DFT results

The reaction MoCl5 → MoCl4* + Cl* at a full inhibitor layer of acetylacetone (enol) (bound by Hacac → C5H7O2* + ½ H2; 3.4 per nm²) on bare TiN(100) (1.78 nm² cell) was studied in rev-vdW-DF2//r²SCAN+rVV10 (remark: not checked against measurements; the adsorbed precursor is ionized, so this holds only at about one per cell), where its barrier height measured from the adsorbed state equals 1.47 eV.

Within HSE06-D3(BJ)//r²SCAN+rVV10, the reaction Mo(CO)6 → Mo(CO)5* + CO on α-cristobalite SiO₂(101) surface with 4.9 Cl atoms per nm² (1.63 nm² cell) (remark: r2SCAN+rVV10 missed its lab check on barriers) is found to have a barrier height measured from the adsorbed state of 1.48 eV and a ΔETS (vs. separated reactants) of 0.94 eV.

The etch step (*N)SiF3 + H2(g) → *NH + SiHF3(g) (H2 breaking the last Si-N back bond; once the site has reacted with 2 HF; the site also has a dative bond) on β-Si₃N₄(0001) with NH₂ and NH coverages of 6.0 and 6.0 nm⁻² (1.50 nm² cell) was studied in rev-vdW-DF2//r²SCAN+rVV10 (remark: r2SCAN+rVV10 missed its lab check on barriers; the reference surface relaxed to a lower form), where its barrier height ΔE‡ above the adsorbed pre-reaction complex equals 1.85 eV, its transition state energy ETS referenced to the free reactants equals 1.78 eV and its reverse barrier from the adsorbed products equals 1.57 eV.

Within HSE06-D3(BJ)//r²SCAN+rVV10 with a ωB97M-V cluster correction, the etch step (*Ge)2(*SiF)SiF + HF(g) → (*Ge)(*SiF)SiF2 + *GeH (HF breaking the Si-Ge back bond; Ge in place of two of the site's Si neighbours) on Si(100)-(2×1), with one F on each dimer atom (1.18 nm² cell) (remark: r2SCAN+rVV10 missed its lab check on barriers) is found to have a barrier height ΔE‡ above the adsorbed pre-reaction complex of 1.60 eV, a transition state energy ETS referenced to the free reactants of 1.26 eV and a backward barrier of 1.87 eV.

The reaction Si-H* + AlMe2(OiPr) → Si-AlMe(OiPr)* + CH4 (ligand exchange on a hydrogen-ended surface) on dimerized Si₀.₅Ge₀.₅(100)-2×1 with one H adsorbed at each end of every dimer (1.22 nm² cell) was studied in rev-vdW-DF2//r²SCAN+rVV10 (remark: not checked against measurements; one random arrangement of the alloy), where its ΔE‡ (from the adsorbed state) equals 1.10 eV, its relative energy of the transition state (zero = separated reactants) equals 0.58 eV, its reverse barrier from the adsorbed products equals 1.56 eV and its maximum uphill energy along the full pathway through desorption, from any state to any later one equals 1.10 eV.

Within HSE06-D3(BJ)//r²SCAN+rVV10, the ligand transfer F* + HI → I* + HF, which hands I to a top Hf atom (originally bonded to 5 F and 3 O) on fluorine-terminated m-HfO₂(1̄11) with a F surface density of 18.3 nm⁻² (1.31 nm² cell) (remark: r2SCAN+rVV10 missed its lab check on barriers; a lower path may exist; the starting site has a lower form; the surface is metastable, as it has a lower form) is found to have a barrier height measured from the adsorbed state of 0.89 eV, an apparent activation barrier relative to the separated reactants of 0.43 eV, a reverse barrier from the adsorbed products of 0.36 eV and an effective activation energy Ea,eff (largest uphill climb from any state to a later one, desorption included) of 0.89 eV.

Within rev-vdW-DF2//r²SCAN+rVV10, the ligand transfer F* + HI → I* + HF, which hands I to a top Al atom (originally bonded to 3 O and 3 F) on fluorinated (0001)-oriented alpha-phase Al₂O₃, fluorine areal density 15.3×10¹⁴ cm⁻² (1.37 nm² cell) (remark: r2SCAN+rVV10 missed its lab check on barriers; a lower path may exist) is found to have a barrier height measured from the adsorbed state of 3.59 eV, an apparent activation barrier relative to the separated reactants of 3.45 eV, a reverse activation energy from an intermediate of 1.77 eV and an effective activation energy Ea,eff (largest uphill climb from any state to a later one, desorption included) of 3.59 eV.

Within rev-vdW-DF2//r²SCAN+rVV10, the reaction Ga(CH3)2* → GaCH3* + CH3* (decomposition of an adsorbed fragment; the group's CH3 moves to a surface Ga atom that is bonded to its site, and its Ga atom bonds to a surface As atom that is two bonds from its site) at two bonded surface atoms (Ga-CH3 and As-Ga(CH3)2) on otherwise clean (110)-oriented GaAs surface (1.35 nm² cell) (remark: r2SCAN+rVV10 missed its lab check on barriers; a lower path may exist) is found to have a forward reaction barrier, Ea,fwd of 0.72 eV and a reverse activation barrier Ea(rev) of 0.49 eV.

The reaction HfCp2Cl2 → Hf(C5H5)2Cl* + Cl* (HfCp2Cl2 = dichlorobis(cyclopentadienyl)hafnium) on bare Pt(111) (1.07 nm² cell) was studied in RPBE//r²SCAN+rVV10 (remark: r2SCAN+rVV10 missed its lab check on barriers; a lower, reacted state exists; its electronic state is in doubt; the saddle covers only part of the step; the saddle may be that of another motion), where its barrier height measured from the adsorbed state equals 0.32 eV.

Within optB88-vdW//r²SCAN+rVV10, the reaction H2 → H* + H* (with one H going to the surface's O) on W(110), with half a layer of O in threefold hollows (2×1) (1.13 nm² cell) (remark: r2SCAN+rVV10 missed its lab check on barriers; a lower path may exist) is found to have a barrier height measured from the adsorbed state of 1.09 eV and a ΔETS (vs. separated reactants) of 1.01 eV.

The ligand transfer O* + SOCl2 → O-SOCl* + Cl*, which hands Cl to a top Ti atom (originally bonded to 5 O) on pristine rutile TiO₂(110) (1.15 nm² cell) was studied in RPBE//r²SCAN+rVV10 (remark: not checked against measurements; sensitive to the slab's thickness), where its barrier height measured from the adsorbed state equals 0.46 eV, its apparent activation barrier relative to the separated reactants equals 0.75 eV, its barrier height for the reverse reaction equals 1.16 eV and its Ea,overall (largest rise from any state to a later one) equals 0.75 eV.

The etch step CH3F(g) → CH3 (on 3 Cu) + F (on 3 Cu) (CH3F breaking its C-F bond) on bare Cu(111) (0.88 nm² cell) was studied in r²SCAN+rVV10 (remark: not checked against measurements), where its barrier height measured from the adsorbed state equals 1.27 eV, its apparent activation barrier relative to the separated reactants equals 0.99 eV, its barrier height for the reverse reaction equals 1.93 eV and its Ea,overall (largest rise from any state to a later one) equals 1.27 eV.

The reaction GeH4(g) → GeH3* + H* (dissociative adsorption; GeH3 goes to the N atom and H to the Ga atom) at two bonded surface atoms (bare Ga and bare N) on clean GaN(10-10) (1.32 nm² cell) was studied in RPBE//r²SCAN+rVV10 (remark: r2SCAN+rVV10 missed its lab check on barriers), where its ΔE‡ (from the adsorbed state) equals 0.49 eV, its relative energy of the transition state (zero = separated reactants) equals 0.57 eV, its reverse activation barrier Ea(rev) equals 1.72 eV and its Ea,overall (largest energy increase from any state to a later one) equals 0.57 eV.

Within r²SCAN+rVV10, the reaction Ge-H* + Hf(NEtMe)4 → Ge-Hf(NEtMe)3* + HNEtMe (ligand exchange on a hydrogen-ended surface) on Ge(100)-(2×1) with H-Ge-Ge-H surface dimers (1.28 nm² cell) (remark: not checked against measurements; a lower path may exist) is found to have a ΔE‡ (from the adsorbed state) of 0.30 eV, a relative energy of the transition state (zero = separated reactants) of -0.53 eV, a reverse barrier from the adsorbed products of 0.44 eV and a maximum uphill energy along the full pathway through desorption, from any state to any later one of 0.41 eV.